Calculated properties

| crystal | symmetry | case | theory | remark | result |
|---|---|---|---|---|---|
| TaPt3 | Pmmn | - | r2SCAN | - | rms displacement along one axis at 298 K (Ta) 0.059 Å; rms displacement along one axis at 298 K (Pt) 0.062 Å |
| ZrSe2 | P21/m | at 600 K | r2SCAN | - | lattice thermal conductivity within one 100 nm grain (a) 1.4 W/(m K); lattice thermal conductivity within one 100 nm grain (b) 2.2 W/(m K); lattice thermal conductivity within one 100 nm grain (c) 2.5 W/(m K) |
| moissanite-6H (SiC) | - | - | r2SCAN | - | hole Frohlich coupling 0.597; hole polaron binding 73 meV; hole polaron mass 1.3 m_e; mean longitudinal polar phonon 121 meV |
| Cu2Al6O5(BO3)4 | Cm | at 300 K | r2SCAN | - | frequency below which heat is carried in 100 nm grains (50%) 98 cm-1; frequency below which heat is carried in 100 nm grains (90%) 501 cm-1 |
| orthorhombic CuS | - | valence-band holes | HSE06 + SOC | - | Seebeck coefficient at 300 K (doping 1e+18 per cm³) 5 μV/K; Seebeck coefficient at 300 K (doping 1e+19 per cm³) 5 μV/K; Seebeck coefficient at 300 K (doping 1e+20 per cm³) 5 μV/K; Seebeck coefficient at 300 K (doping 1e+21 per cm³) 3 μV/K |
| KAgNpS3 | Cmcm | at 300 K | r2SCAN | - | frequency below which heat is carried (50%) 37 cm-1; frequency below which heat is carried (90%) 95 cm-1 |
| BaFe2O(BO3)2 | R32 | - | r2SCAN+U | without LO-TO splitting | top optical phonon 1234 cm-1 |
| rock-salt HoN | - | electrons in the conduction band | HSE06 | - | Seebeck coefficient at 300 K (doping 1e+18 per cm³) -427 μV/K; Seebeck coefficient at 300 K (doping 1e+19 per cm³) -234 μV/K; Seebeck coefficient at 300 K (doping 1e+20 per cm³) -81 μV/K |